Simulation summary

r2SCAN+D3(BJ) predicts that Bi2SSe2 (space group R3m, no. 160) has a GH of 21.04 GPa, a Young's modulus E in the Hill approximation of 52.53 GPa, a second-order elastic constant C11 of 88.33 GPa, a second-order elastic constant C12 of 26.21 GPa and a second-order elastic constant C13 of 19.57 GPa.
r2SCAN+D3(BJ) predicts that ordered TaSe0.25S2.75 (space group Pm, no. 6) (-2% biaxial strain in the (010) plane) has a unit-cell edge length a of 9.279 Å, a length of lattice vector b of 3.414 Å, a unit-cell parameter c of 9.625 Å, a ρ of 6.579 g cm⁻³, an avg. NN distance rNN of 2.454 Å and a shortest Se–X distance (X in the first shell) of 2.411 Å.
TASK gives C8H4As2 (space group P21/c, no. 14) (at 4 GPa) a harmonic average of the effective mass of holes over crystal directions of 0.808 m0.
PET-OMat-S (machine-learned potential) gives ordered Hf0.5Ti2.5Ge2 (space group P4/m, no. 83) a GH of 85.25 GPa, a Young's modulus E in the Hill approximation of 208.7 GPa, a second-order elastic constant C11 of 260.9 GPa, a second-order elastic constant C12 of 60.03 GPa, a second-order elastic constant C13 of 79.49 GPa and a second-order elastic constant C33 of 183.0 GPa.